Calculations on ScNbO4 (Cmmm) ([100], [001] shear strain component = +2.4%) with PBE yield a hole effective mass (harmonic mean over directions) of 2.017 m₀.

Calculations on cubic SrSnO3 (under 10 GPa) with MS2 (remark: doubtful) yield a hole effective mass (harmonic mean over directions) of 1.001 m₀.

With PBE, we obtain for GeZr2TiO8 (P-4m2) a hole effective mass (harmonic mean over directions) of 1.240 m₀.

Calculations on NaSb2NbO6 (P4mm) (at 1 GPa) with rev-vdW-DF2 yield a hole effective mass (harmonic mean over directions) of 1.077 m₀.